First-principles data

With PET-OMat-S+D3(BJ) (machine-learned potential), we obtain for InSb$_3$Se$_3$Te$_3$ (space group Pm) a shear modulus (Hill average) of 18.98 GPa, a Young's modulus (Hill average) of 49.17 GPa and a Poisson's ratio (Hill average) of 0.295.

Calculations on Sc$_2$GaAlO$_6$ (space group R3) with MACE-MPA-0+D3(BJ) (machine-learned potential) yield a shear modulus (Hill average) of 90.58 GPa, a Young's modulus (Hill average) of 234.7 GPa, an elastic constant C11 of 347.8 GPa, an elastic constant C12 of 159.8 GPa, an elastic constant C13 of 114.3 GPa and an elastic constant C33 of 272.2 GPa.

With DFT-r2SCAN, we obtain for zinc-blende SiGe (space group F-43m) a shear modulus (Hill average) of 63.86 GPa, a Young's modulus (Hill average) of 153.0 GPa, an elastic constant C11 of 148.8 GPa, an elastic constant C12 of 52.05 GPa, an elastic constant C44 of 76.89 GPa and a Poisson's ratio (Hill average) of 0.198.

With MACE-MPA-0+D3(BJ) (machine-learned potential), we obtain for Al$_6$Sb$_4$AsP (space group C222) a shear modulus (Hill average) of 28.23 GPa, a Young's modulus (Hill average) of 74.48 GPa, a highest zone-centre vibration of the computed cell of 361.2 cm⁻¹ and an energy of mixing from Al3Sb2P and Al3Sb2As in the I-4m2 structure of -0.786 meV/atom.

Calculations on Zn$_3$Cd$_2$S$_3$Se$_2$ (space group Cm) with PET-OMat-S (machine-learned potential) yield a shear modulus (Hill average) of 23.98 GPa, a Young's modulus (Hill average) of 63.03 GPa, a highest zone-centre vibration of the computed cell of 299.0 cm⁻¹ and an energy of mixing from Cd5S3Se2 and Zn5S3Se2 in the Cm structure of 8.774 meV/atom.

Calculations on HfZrSi$_2$ (space group P2$_1$/m) with PET-OMat-S (machine-learned potential) yield a shear modulus (Hill average) of 88.81 GPa and a Young's modulus (Hill average) of 220.9 GPa.

Calculations on MnFeTe$_2$ (space group P$\bar{3}$m1) with MACE-MPA-0 (machine-learned potential) yield a shear modulus (Hill average) of 31.12 GPa, a Young's modulus (Hill average) of 75.74 GPa, an elastic constant C11 of 84.36 GPa, an elastic constant C12 of 23.16 GPa, an elastic constant C13 of 29.11 GPa and an elastic constant C33 of 70.65 GPa.

With PET-OMat-S (machine-learned potential), we obtain for In5GaAl2P8 (space group Amm2) a shear modulus (Hill average) of 36.09 GPa, a Young's modulus (Hill average) of 91.58 GPa, a highest zone-centre vibration of the computed cell of 410.5 cm⁻¹ and an energy of mixing from Ga3AlP4 and In3AlP4 in the Pmm2 structure of 7.282 meV/atom.